First-principles data

Compound	Symmetry	System	Theory	Result
trigonal In4 S1 Se1 Te2	P3m1	under +4.5% shear between [0001] and [1-100]	PET-MAD-S 1.6+D3(BJ) (machine-learned potential)	energy relative to the unstrained cell 1.626 meV/atom; shear stress 0.331 GPa
trigonal Al3 As1 P2	P3m1	+1% [0001] uniaxial strain, lateral dimensions fixed	GFN1-xTB (tight binding)	energy relative to the unstrained cell 0.868 meV/atom; uniaxial stress, positive in tension 1.274 GPa